Compound & Functional & Remark & Rate per path of hopping along the step's foot (25 °C) [s⁻¹] & Rate per path of hopping along the step's foot (100 °C) [s⁻¹] & Rate per path of hopping along the step's foot (250 °C) [s⁻¹] & Rate per path of hopping along the step's foot (400 °C) [s⁻¹] \\
\hline
Pd/Pt(111) (single adatom, B step, triangular microfacet) & transition-state theory on RPBE with PBEsol's prefactor & the same calculation in r2SCAN+rVV10 missed its lab check on barriers; the program warned about an electronic state & 800000 & 1.5e+07 & 4.4e+08 & 2.8e+09 \\
a single Cr adatom at a B step (with a triangular microfacet) of Ru(0001) & transition-state theory on PBEsol & the same calculation in r2SCAN+rVV10 missed its lab check on barriers; functionals disagree on its spin & 1.4e+08 & 8.5e+08 & 6.7e+09 & 2.1e+10 \\
isolated Rh adatom at a close-packed step edge of Ag(100) & transition-state theory on r2SCAN+rVV10 & this method missed its lab check on barriers; the adatom is metastable, as it's lower once it enters or rearranges the surface & 7900 & 440000 & 4.4e+07 & 5.6e+08 \\
isolated Sb adatom at a close-packed step edge of V(110) & transition-state theory on r2SCAN+rVV10 with PBEsol's prefactor & this method missed its lab check on barriers & 45000 & 1.6e+06 & 9.1e+07 & 8.6e+08 \\
a single Ni adatom at a close-packed step of Au(100) & transition-state theory on PBEsol with r2SCAN+rVV10's prefactor & the same calculation in r2SCAN+rVV10 missed its lab check on barriers & 5.0 & 1300 & 740000 & 2.5e+07 \\
Au/Re(0001) (single adatom, B step, triangular microfacet) & transition-state theory on r2SCAN+rVV10 & this method missed its lab check on barriers & 1700 & 100000 & 1.1e+07 & 1.4e+08 \\
isolated Bi adatom at the A step of stepped Rh(111) (square microfacet) & transition-state theory on RPBE with PBEsol's prefactor & the same calculation in r2SCAN+rVV10 missed its lab check on barriers & 370000 & 8.4e+06 & 2.9e+08 & 2.1e+09 \\
Sn/Hf(0001) (single adatom, B step, triangular microfacet) & transition-state theory on PBEsol & the same calculation in r2SCAN+rVV10 missed its lab check on barriers & 4.2e+07 & 3.5e+08 & 4e+09 & 1.5e+10 \\
Ag/Ir(111) (single adatom, B step, triangular microfacet) & transition-state theory on RPBE with r2SCAN+rVV10's prefactor & the same calculation in r2SCAN+rVV10 missed its lab check on barriers & 8.3e+06 & 9.8e+07 & 1.6e+09 & 7.7e+09 \\
single Ta adatom at a close-packed step of fcc Co(100) & transition-state theory on r2SCAN+rVV10 with RPBE's prefactor & this method missed its lab check on barriers; the adatom is metastable, as it's lower once it enters or rearranges the surface & 8.9e+06 & 1e+08 & 1.7e+09 & 7.9e+09 \\
Au/Os(0001) (single adatom, B step, triangular microfacet) & transition-state theory on PBEsol with r2SCAN+rVV10's prefactor & the same calculation in r2SCAN+rVV10 missed its lab check on barriers & 2400 & 130000 & 1.3e+07 & 1.6e+08 \\
isolated Zn adatom at a close-packed step edge of Mo(110) & transition-state theory on PBEsol with r2SCAN+rVV10's prefactor & the same calculation in r2SCAN+rVV10 missed its lab check on barriers & 3.5e+06 & 5.3e+07 & 1.2e+09 & 6.5e+09 \\